Computed values

IrPTe, (100)-oriented film, about 10 Å thick (on the ordered crystal's own axes), with Se for the outermost Te by DFT-LDA → calculated E$_{g}$ 0.0 eV